Calculations on the reaction Si3H8* + Cl* → SiH3SiH2SiH2* + HCl* on Si-terminated C54-TiSi2(111) precovered with 10.3 Cl per nm² (1.36 nm² surface supercell) with harmonic transition-state theory on r²SCAN+rVV10//rev-vdW-DF2 (remark: the same calculation in rev-vdW-DF2 missed its lab check on clean surfaces' barriers; the surface itself rearranges; the layer rearranges into a lower form than its reference; an adsorbed state may be short-lived; the layer has a lower arrangement that the search missed; the barrier may be too high, as the path starts above the reactants' lowest state; may include a further rebuilding of the surface) yield a log10 k_b (s⁻¹ per site, unit coverages) at 300 °C of -9.9.
With CCSD(T)//ωB97X-D3(BJ), we obtain for the gas-phase dissociative ionization e⁻ + Hf(SH) → Hf⁺ + SH + 2 e⁻ (remark: not checked against measurements; an atom's spin-orbit lowering may be too small; the neutral has a lower form) a 0 K thermochemical threshold energy of 10.24 eV.
With r2SCAN, we obtain for the SiO2/4H-SiC(11-20) interface with one nearby C atom replaced by Si (3.7 Å past interface 2 into 4H-SiC, position bonded to 4 silicon atoms) (remark: one site in one model; includes a wider rearrangement of the stack; not converged with the cell's size; its depth differs with its charge; the same calculation in HSE06 missed its lab check) an effective correlation energy U for defect charge q = +3 of 0.17 eV, an effective correlation energy U for defect charge q = +2 of 1.02 eV and an effective correlation energy U for defect charge q = +1 of -0.93 eV.
Calculations on gaseous SnH2(NCMe) (name: (acetonitrile)dihydridotin) with ωB97M-V without VV10//ωB97X-D3(BJ) (remark: not checked against measurements) yield a mean static electronic polarisability of 12.7 Å³.